At the PET-OMat-S (machine-learned potential) level, Co5Pt4 intermetallic (I4/mmm) shows a formation energy of -0.09 eV per atom.

At the rSCAN level, Ga2BPAs2 (Imm2) (remark: doubtful: it includes the strain energy of another functional's geometry) shows a formation energy of -0.25 eV per atom.

At the DFT-PBEsol level, Au2HgGeS4 (I-42m) shows a formation energy of -0.11 eV per atom.

According to DFT-PBEsol, the cesium sodium iridium oxide Cs2NaIrO6 (Fm-3m) has a formation energy of -1.10 eV per atom.

According to PET-OMAD-S (machine-learned potential), Al7P3As3Sb (Imm2) has a formation energy of -0.42 eV per atom.

At the hybrid DFT (HSE06) level, the niobium titanium carbide Nb4TiC5 (R-3m) shows a formation energy of -0.77 eV per atom.

According to DFT-PBEsol, TaNb5Mo6 intermetallic (Immm) has a formation energy of -0.14 eV per atom.

At the MACE-MPA-0 (machine-learned potential) level, CuGa3As2Se2 (P-4m2) shows a formation energy of -0.41 eV per atom.

According to r2SCAN+D3(BJ), Sc3Cu3SeS5 (P31m) (remark: doubtful: it includes the strain energy of another functional's geometry) has a formation energy of -1.52 eV per atom.

At the r2SCAN+rVV10 level, CdGeCl4 (C2/m) shows a formation energy of -1.12 eV per atom.

According to SevenNet-0 (machine-learned potential), ZnGa2GeO6 (P-6m2) (remark: doubtful: it includes the strain energy of another functional's geometry) has a formation energy of -1.52 eV per atom.

At the DFT (r2SCAN) level, MnCo5Sb (P4/mmm) (remark: doubtful: it relaxed to a cell whose proportions differ from the given one's by over 8%) shows a formation energy of 0.17 eV per atom.

According to DFT-PBEsol, TaNbRe4Mo2 (P-4m2) has a formation energy of -0.06 eV per atom.

At the DFT (r2SCAN) level, Au2In4Bi (I4mm) shows a formation energy of -0.03 eV per atom.

At the rSCAN level, Cs4RbAuO2S (P4/mmm) (remark: doubtful: it includes the strain energy of another functional's geometry) shows a formation energy of -1.11 eV per atom.

At the AM05 level, HgZn4S3Se2 (Imm2) (remark: doubtful: it includes the strain energy of another functional's geometry) shows a formation energy of -0.59 eV per atom.

According to optB86b-vdW, the lanthanum palladium gallium silicide La2Pd4Ga3Si (P-4m2) (remark: doubtful: it includes the strain energy of another functional's geometry) has a formation energy of -0.84 eV per atom.

At the PET-OMAD-S (machine-learned potential) level, Pb2Mg2SeTe3 (P-4m2) shows a formation energy of -0.52 eV per atom.

At the DFT-PBEsol level, LaSb2O4Cl (P4/mmm) shows a formation energy of -2.08 eV per atom.

At the MS2 level, NbCo3Ti2 intermetallic (P4/mmm) (remark: doubtful: it includes the strain energy of another functional's geometry) shows a formation energy of -0.30 eV per atom.

According to DFT (LDA), the magnesium gold indium sulfide Mg2AuInS4 (I-42m) (remark: doubtful: it includes the strain energy of another functional's geometry) has a formation energy of -0.93 eV per atom.

According to optB86b-vdW, Cr4BC (P4/mbm) (remark: doubtful: it includes the strain energy of another functional's geometry) has a formation energy of -0.21 eV per atom.

At the DFT (LDA) level, Fe7Ni intermetallic (Pmmm) (remark: doubtful: it includes the strain energy of another functional's geometry) shows a formation energy of 0.12 eV per atom.

According to DFT (LDA), RhGa2 intermetallic (Fm-3m) has a formation energy of -0.41 eV per atom.